Ba2SrCa (Cm) by PBEsol -> lattice constant a 7.203 Å, lattice constant b 4.165 Å, lattice constant c 13.96 Å
Y6CoCu5 (C2/m) by AM05 -> density of states within about 0.4 eV of the Fermi level 0.731 states/eV per atom
Mg2ZrO4 (C2/m) by PBEsol -> lowest optical phonon at the zone centre (negative if imaginary) 151.3 cm⁻¹
Yb6O6SeS2 (P-31m) by M11 -> onset of strong absorption (10 per μm) 9.829 eV, reflectance at 589 nm 9.421 %, refractive index at 589 nm 1.886, extinction coefficient at 589 nm 0.000, refractive index at 193 nm 2.058, extinction coefficient at 193 nm 0.000
HfTiNi2Si8 (P1), neutral V_Si (site 7 of 8), 36-atom cell, from the pure elements by r2SCAN+rVV10 -> formation energy 1.4 eV
BaPtZnIn (R3m), Fe substituting for Pt, 1 in 8 by PBEsol -> density of states within about 0.4 eV of the Fermi level 0.617 states/eV per atom, spin polarisation near the Fermi level -11.99 %, net spin moment of the cell 2.281 μB, largest spin moment on one atom 2.399 μB
PbPo (Fm-3m), (001) surface, 16.4 Å film by PBEsol -> ionization potential 4.5 eV
Zn3AsBr2I (Pm), neutral antisite Br on the As sublattice, 28-atom supercell by PBEsol -> mean outward shift of the defect site's first shell of neighbours 0.430 Å, largest shift of a host atom 0.911 Å
NaLi2TeF (P4/mmm) by HSE06 -> energy of mixing from Na3TeF and Li3TeF in the Pm-3m structure 48.87 meV/atom
TaMoN (P4/nmm), (110)-oriented surface, 8.7 Å film by HSE06 -> calculated band gap 0.0 eV
PdZrMoSe6 (Cm), neutral V_Se (site 1 of 6), 27-atom cell, from the pure elements by HSE06 (remark: doubtful: it includes the strain energy of another functional's geometry) -> formation energy 0.9 eV
CaV2B6 (Immm) by MACE-MPA-0 (machine-learned potential) -> bulk modulus 216 GPa
Zr2HfMoC4 (P2/m) by PBEsol+DMFT -> calculated band gap 0.0 eV
CoNiSnSb (Pmma) by SevenNet-0 (machine-learned potential) -> elastic Debye temperature 266.3 K
Pb4Sn2S5Se (Pm), As_S (site 1 of 5), 1 in 20 by MACE-MPA-0 (machine-learned potential) (remark: doubtful: it includes the strain energy of another functional's geometry) -> substitution energy 1.2 eV
Fe2Co2Ge (R-3m), (0001)-oriented surface, 4.1 Å film by PBEsol+DMFT -> largest lasting moment of a d shell in the paramagnet 2.748 μB, largest instantaneous moment of a d shell 2.871 μB